Computed values

DSH gives Re substituting for Si (site 1 of 5) in SiC (P3m1) (1 in 20) (remark: doubtful: a hybrid seldom loses a moment, so this one has probably kept a false state from its start) a theoretical widest gap near the Fermi level of 0.967 eV, a theoretical gap between filled and empty levels of 0.000 eV, a net spin moment of the cell of 0.000 μB and a largest spin moment on one atom of 0.000 μB. When undoped SiC (6H) is measured, the band gap is 3.02 eV (below 5 K).

HISS gives the (11-20) surface of In5NP4 (R3m) (8.1 Å film) a theoretical smallest direct gap of 1.856 eV.

DFT-r2SCAN predicts that nickel incorporated on the germanium sublattice (site 1 of 2) in Pd<sub>2</sub>Ge (P31m) (1-in-9 replacement) has a substitution energy of 2.36 eV.

PET-MAD-S 1.6 (machine-learned potential) predicts that a (100)-oriented surface of K<sub>2</sub>PtSb<sub>2</sub> (Cmcm) (13.8 Å thin film) has a surface energy of 0.25 J/m².